Calculated properties

At the rev-vdW-DF2 on r2SCAN+rVV10 geometries level, the reaction Si-O + NH3 → Si-NH2 + H-O of one molecule with one Si-O bond in fluorinated silica glass (SiOF) at 7 at.% F (simulated as Si36F8O68) (lowest obtained in a survey of bonds of the same type) (remark: barely checked against measurements; the glass is a bond-switching model; probably about 0.2 eV too low, to judge by coupled cluster on molecules) shows an ETS (vs. free gas + empty glass) of 0.28 eV. At the rev-vdW-DF2//r2SCAN+rVV10 level, the reaction [C5H7O2]* + MoO2Cl2 → Cl* + [C5H7O2]MoO2Cl at a full inhibitor layer of acetylacetone (enol) (bound by Hacac + NH2* → C5H7O2* + NH3; 3.4 per nm²) on amorphous Si3N4 surface with 4.3 NH2 nm⁻² and 4.3 NH nm⁻² (cell footprint 1.16 nm²) (remark: not checked against measurements; a higher saddle may lie on the way; its edge-sharing tetrahedra may be unusually reactive; one patch of a glass that a learned potential made; the slab has a lower form) shows a ΔETS (vs. separated reactants) of 2.50 eV and an activation barrier relative to the adsorbed state of 3.35 eV. According to optB88-vdW//r2SCAN+rVV10, the reaction [C2H3O2]* + RuCpEt(CO)2 → [C2H3O2]Ru(C5H5)Et(CO)* + CO (RuCpEt(CO)2 = dicarbonyl(cyclopentadienyl)(ethyl)ruthenium) at a full inhibitor layer of acetic acid (bound by AcOH → C2H3O2* + ½ H2; 7.6 per nm²) on pristine Ru(0001) (cell footprint 1.57 nm²) (remark: not checked against measurements; a higher saddle may lie on the way; an unconfirmed saddle) has a ΔETS (vs. separated reactants) of 2.43 eV and an activation barrier relative to the adsorbed state of 3.03 eV. At the rev-vdW-DF2 on r2SCAN+rVV10 geometries level, the reaction Si-H + HF → Si-F + H2 of one molecule with one Si-H bond in hydrogenated amorphous silicon nitride (SiN:H) with 20% H (modelled as Si44N62H26) (lowest found in a search over such bonds) (remark: barely checked against measurements; the glass is a bond-switching model; probably about 0.2 eV too low, to judge by coupled cluster on molecules) shows an ETS (vs. free gas + empty glass) of 0.54 eV.